At the r2SCAN with semicore states level, a Zn atom (bonded to 4 O at 1.87 to 2.25 Å) in Ga-Zn-O in the amorphous phase (Ga:Zn at. ratio 1:2) (sample 7, generated by quenching, no defect introduced) (remark: such values missed their lab check; a learned potential made the glass) shows a quadrupole coupling C_Q of ⁶⁷Zn of 41.8 MHz.

According to r2SCAN with semicore states, a Zn atom (bonded to 4 O at 1.92 to 2.09 Å) in In-Zn-O in the amorphous phase (In:Zn at. ratio 1:5) (sample 5, generated by quenching, no defect introduced) (remark: such values missed their lab check; a learned potential made the glass) has a quadrupole coupling C_Q of ⁶⁷Zn of 25.6 MHz.

At the r2SCAN level, a Zn atom (bonded to 4 O; 2.54 Å from the defect) at interstitial H (charge +1; as a hydroxyl; nearest metals Zn at 2.4 Å, Zn at 2.5 Å, In at 2.7 Å, In at 2.7 Å and Zn at 3.0 Å) in amorphous In-Zn oxide (In:Zn = 1:2) (remark: such values missed their lab check; a learned potential made the glass) shows a quadrupole coupling C_Q of ⁶⁷Zn of -20.3 MHz and a field-gradient asymmetry η of 0.59.

At the LAK on r2SCAN geometries level, a Zn atom (bonded to 4 O; 3.13 Å from the defect) at an O vacancy holding one H (charge -1; as H on metal; the missing O was bonded to 1 In, 1 Ga and 1 Zn; nearest metals Zn at 1.7 Å, Ga at 1.7 Å, In at 2.3 Å, In at 2.8 Å and Zn at 3.2 Å) in amorphous In-Ga-Zn oxide (In:Ga:Zn = 2:1:3) (remark: such values missed their lab check; a learned potential made the glass; it may ionize in a larger cell; metals trap two of the electrons, and in HSE06 such forms are almost never as stable as charge +1) shows a quadrupole coupling C_Q of ⁶⁷Zn of 29.0 MHz.

At the LAK on r2SCAN geometries level, a Zn atom (bonded to 4 O; 3.88 Å from the defect) at interstitial H (charge -1; as H on metal; nearest metals Zn at 1.6 Å, Zn at 1.7 Å, Zn at 2.7 Å, Zn at 2.9 Å and Zn at 3.0 Å) in Ga-Zn-O in the amorphous phase (Ga:Zn at. ratio 1:5) (remark: such values missed their lab check; a learned potential made the glass; usually not the lowest form at this charge; includes a lasting rearrangement of the glass) shows a quadrupole coupling C_Q of ⁶⁷Zn of 29.6 MHz.

According to r2SCAN with semicore states, a Zn atom (bonded to 4 O at 1.92 to 2.03 Å) in Ga-Zn-O in the amorphous phase (Ga:Zn at. ratio 1:1) (sample 6, generated by quenching, no defect introduced) (remark: such values missed their lab check; a learned potential made the glass) has a quadrupole coupling C_Q of ⁶⁷Zn of 26.1 MHz.

According to r2SCAN, a Zn atom (bonded to 5 O; 3.45 Å from the defect) at an O vacancy holding one H (charge -1; as H on metal; the missing O was bonded to 1 In, 1 Ga and 2 Zn; nearest metals Zn at 1.5 Å, Ga at 1.7 Å, Zn at 2.0 Å, In at 2.6 Å and Ga at 3.5 Å) in amorphous multicomponent oxide with In, Ga and Zn cations in a mole ratio of 1:3:6 (remark: such values missed their lab check; a learned potential made the glass; metals trap two of the electrons, and in HSE06 such forms are almost never as stable as charge +1) has a quadrupole coupling C_Q of ⁶⁷Zn of 13.1 MHz and a field-gradient asymmetry η of 0.81.

At the HSE06 on r2SCAN geometries level, a Zn atom (bonded to 4 O; 3.03 Å from the defect) at interstitial H (charge +1; as a hydroxyl; nearest metals Zn at 2.3 Å, Ga at 2.4 Å, Ga at 2.9 Å, Zn at 3.0 Å and Ga at 3.1 Å) in Ga-Zn-O in the amorphous phase (Ga:Zn at. ratio 2:1) (remark: such values missed their lab check; a learned potential made the glass; includes a lasting rearrangement of the glass) shows a quadrupole coupling C_Q of ⁶⁷Zn of -26.6 MHz.

At the HSE06 on r2SCAN geometries level, a Zn atom (bonded to 4 O; 3.74 Å from the defect) at an O vacancy with one H 2.3 Å away (charge +1; as H on metal; the missing O was bonded to 1 In, 1 Ga and 1 Zn; the metals nearest to the vacant site are In at 2.1 Å, Zn at 2.4 Å, Ga at 3.3 Å, In at 3.5 Å and Zn at 3.7 Å) in low-density a-InGaZnO4 (ρ = 5.24 g/cm³) (remark: such values missed their lab check; a learned potential made the glass; includes a lasting rearrangement of the glass; the sign means little, as η is near 1) shows a quadrupole coupling C_Q of ⁶⁷Zn of -18.7 MHz.